{"compound": "MnPd2Al4", "space_group": "R-3m", "system": "spins alternating (0001) planes", "method": "r2SCAN meta-GGA", "remark": "doubtful: it includes the strain energy of another functional's geometry", "energy difference ΔE with respect to the ferromagnetically initialised state [meV per Mn atom]": -46.96}